Formula; Symmetry; Case; Theory; Work function [eV]; experimental value
Ti3CO3; P21/m; (001) surface; DFT-r2SCAN; 3.59; -
CrB; Cmcm; (111) surface; DFT-r2SCAN; 5.04; CrB (Cmcm): work function = 3 eV (thermionic emission)